Crystal	Symmetry	System	Functional	Remark	Result
a-Si3N4 surface bearing 4.3 NH2 groups and 4.3 NH groups per nm²	-	reaction Ru(dmbd)(CO)3 → Ru(dmbd)(CO)2* + CO (Ru(dmbd)(CO)3 = tricarbonyl(2,3-dimethylbutadiene)ruthenium) at a full inhibitor layer of acetic acid (bound by AcOH + NH2* → C2H3O2* + NH3; 4.3 per nm²), less one molecule per cell,, lateral cell area: 1.16 nm²	rev-vdW-DF2//r2SCAN+rVV10	not checked against measurements; an unconfirmed saddle; its edge-sharing tetrahedra may be unusually reactive; one patch of a glass that a learned potential made; the slab has a lower form	apparent activation energy relative to the separated reactants 1.42 eV; reaction barrier from the adsorbed state 2.10 eV; shift of the transition-state energy by the inhibitor, inhibited less uninhibited surface, each at its best site 0.38 eV
the gas-phase dissociative ionization e⁻ + ZnEt(OH) → Zn(OH) + C2H5⁺ + 2 e⁻	-	-	ωB97M-V//ωB97X-D3(BJ)	not checked against measurements	thermochemical threshold at 0 K 10.98 eV
gaseous AlMe(acac)⁻	-	triplet, anion of: (acetylacetonato)(methyl)aluminium	ωB97X-D3(BJ)	a ground state's spin is unsure	E_ZPE 3.986 eV
cubic Al	Fm-3m	under [100] uniaxial compressive stress	DFT (r2SCAN)	-	volumetric strain (expansion positive) under 11.2% compressive strain -2.0 %; volumetric strain (expansion positive) under 12% compressive strain -1.9 %; volumetric strain (expansion positive) under 12.5% compressive strain -1.8 %; volumetric strain (expansion positive) under 13% compressive strain -1.6 %; volumetric strain (expansion positive) under 14% compressive strain -1.1 %